When ScSe(100) on hexagonal BN(0001) is calculated with r2SCAN+rVV10 with HSE06 band edges (remark: this method failed a lab check: a barrier's change between two metals on one substrate), the n-type barrier height is 1.64 eV and the p-type barrier height is 3.87 eV.
When Ta2AlC(0001) on Ge3N4(10-10) is calculated with r2SCAN+rVV10 with HSE06 band edges (remark: this method failed a lab check: a barrier's change between two metals on one substrate), the n-type barrier height is 1.13 eV and the p-type barrier height is 2.69 eV.
When the Ni(001)–lithium niobate-type LiTaO3(10−10) interface is calculated with r2SCAN+rVV10 with HSE06 band edges, the n-type barrier height is 1.61 eV.
We ran r2SCAN+rVV10 with HSE06 band edges on SrSn(010) on HgCdO2(11-1) (remark: this method failed a lab check: a barrier's change between two metals on one substrate) and found that its n-type barrier height is -0.299 eV and its p-type barrier height is 2.15 eV.
When FeAl3Si2(001) on cubic CuI(100) is calculated with r2SCAN+rVV10 with HSE06 band edges (remark: this method failed a lab check: a barrier's change between two metals on one substrate), the n-type barrier height is 1.84 eV and the p-type barrier height is 0.714 eV.
We ran r2SCAN with HSE06 band edges on the Tl/SiGe(110) interface and found that its n-type barrier height is 0.797 eV and its p-type barrier height is 0.237 eV.
When Ag(100) on SrSnO3(010) is calculated with r2SCAN+rVV10 with HSE06 band edges (remark: this method failed a lab check: a barrier's change between two metals on one substrate), the n-type barrier height is 0.846 eV and the p-type barrier height is 2.73 eV.
When the Pt(001)–zircon-type HfSiO4(100) interface is calculated with r2SCAN+rVV10 with HSE06 band edges, the n-type barrier height is 3.59 eV.
When Fd-3m NdMg2(111) on R-3m CaCN2(11-20) is calculated with r2SCAN+rVV10 with HSE06 band edges (remark: this method failed a lab check: a barrier's change between two metals on one substrate; 4f levels left out), the n-type barrier height is 1.60 eV and the p-type barrier height is 3.25 eV.
We ran r2SCAN+rVV10 with HSE06 band edges on Fm-3m Co2FeAl(100) on P4/nmm PrOCl(001) (remark: this method failed a lab check: a barrier's change between two metals on one substrate; 4f levels left out) and found that its n-type barrier height is 1.64 eV and its p-type barrier height is 4.25 eV.
When Ta(110) on HfO2(110) (polar orthorhombic hafnia structure) is calculated with r2SCAN+rVV10 with HSE06 band edges, the n-type barrier height is 2.08 eV.
We ran r2SCAN+rVV10 with HSE06 band edges on PtSe2(0001) on K2Te(111) (remark: this method failed a lab check: a barrier's change between two metals on one substrate) and found that its n-type barrier height is 2.43 eV and its p-type barrier height is 0.354 eV.
We ran r2SCAN+rVV10 with HSE06 band edges on the 1L α-In2Se3 (tetrahedral In down)/NbS2 interface (remark: this method failed a lab check: a barrier's change between two contacts, against spectra) and found that its n-type barrier height is 1.34 eV and its p-type barrier height is 0.198 eV.
When Al(100) on NiO(100) is calculated with r2SCAN+rVV10 with HSE06 band edges (remark: this method failed a lab check: a barrier's change between two metals on one substrate), the n-type barrier height is 1.96 eV and the p-type barrier height is 2.67 eV.
When a GaN channel with a BTaO4 dielectric is calculated with r2SCAN with hybrid band edges (remark: a learned potential made the glass; this method failed a lab check: barrier for electrons), the conduction band offset Ec(BTaO4) − Ec(GaN) is 1.71 eV.
We ran r2SCAN+rVV10 with HSE06 band edges on Ru(0001) on LaAlO3(10−10) (rhombohedral perovskite structure) and found that its n-type barrier height is 2.30 eV.
We ran r2SCAN+rVV10 with HSE06 band edges on Ti5Si4(001) on Sr3SiO5(101) (remark: this method failed a lab check: a barrier's change between two metals on one substrate) and found that its n-type barrier height is 1.92 eV and its p-type barrier height is 3.69 eV.
When HoRh(111) on CuNbO3(021) is calculated with r2SCAN+rVV10 with HSE06 band edges (remark: this method failed a lab check: a barrier's change between two metals on one substrate; 4f levels left out), the n-type barrier height is 0.318 eV and the p-type barrier height is 1.92 eV.
When Cr3C2(001) on ZnAl2O4(110) is calculated with r2SCAN+rVV10 with HSE06 band edges (remark: this method failed a lab check: a barrier's change between two metals on one substrate), the n-type barrier height is 2.30 eV and the p-type barrier height is 3.74 eV.
We ran r2SCAN with HSE06 band edges on Zr on SiGe(110) and found that its n-type barrier height is 0.667 eV and its p-type barrier height is 0.367 eV.
When Pt(111) on MgWO4(110), coincidence cell 3 is calculated with r2SCAN+rVV10 with HSE06 band edges (remark: this method failed a lab check: a barrier's change between two metals on one substrate), the n-type barrier height is 1.67 eV and the p-type barrier height is 3.14 eV.
We ran r2SCAN+rVV10 with HSE06 band edges on Zr2InN(0001) on CaO(100) (remark: this method failed a lab check: a barrier's change between two metals on one substrate) and found that its n-type barrier height is 1.40 eV and its p-type barrier height is 3.91 eV.
We ran r2SCAN+rVV10 with HSE06 band edges on TiC(100) on Ge(100) (remark: this method failed a lab check: a barrier's change between two metals on one substrate) and found that its n-type barrier height is 0.492 eV and its p-type barrier height is 0.179 eV.
We ran r2SCAN+rVV10 with HSE06 band edges on BaAg5(0001) on MgO(100), coincidence cell 2 (remark: this method failed a lab check: a barrier's change between two metals on one substrate) and found that its n-type barrier height is 3.29 eV and its p-type barrier height is 3.40 eV.
When Au(110) on LiTa3O8(110) is calculated with r2SCAN+rVV10 with HSE06 band edges (remark: this method failed a lab check: a barrier's change between two metals on one substrate), the n-type barrier height is 0.981 eV and the p-type barrier height is 3.92 eV.
When Pbam Ru5Si3(010) on Pnnm InS(100) is calculated with r2SCAN+rVV10 with HSE06 band edges (remark: this method failed a lab check: a barrier's change between two metals on one substrate), the n-type barrier height is 0.132 eV and the p-type barrier height is 1.76 eV.
We ran r2SCAN with HSE06 band edges on Sc3Si5 on Si(111) and found that its n-type barrier height is 0.172 eV and its p-type barrier height is 0.947 eV.
We ran r2SCAN+rVV10 with HSE06 band edges on PtSb(10-11) on MgO(100), coincidence cell 2 (remark: this method failed a lab check: a barrier's change between two metals on one substrate) and found that its n-type barrier height is 4.01 eV and its p-type barrier height is 2.68 eV.
When P-31m Ta2N(10-10) on P63mc AlN(11-20) is calculated with r2SCAN+rVV10 with HSE06 band edges (remark: this method failed a lab check: a barrier's change between two metals on one substrate), the n-type barrier height is 2.92 eV and the p-type barrier height is 2.73 eV.
We ran r2SCAN+rVV10 with HSE06 band edges on AuSn(10-10) on perovskite CaSnO3(010) (remark: this method failed a lab check: a barrier's change between two metals on one substrate) and found that its n-type barrier height is 0.928 eV and its p-type barrier height is 3.28 eV.
When Pt(110) on La2Zr2O7(110) is calculated with r2SCAN+rVV10 with HSE06 band edges (remark: this method failed a lab check: a barrier's change between two metals on one substrate), the n-type barrier height is 2.43 eV and the p-type barrier height is 3.12 eV.
We ran r2SCAN+rVV10 with HSE06 band edges on TiSe2(0001) on MgI2(0001) (remark: this method failed a lab check: a barrier's change between two metals on one substrate) and found that its n-type barrier height is 2.86 eV and its p-type barrier height is 1.27 eV.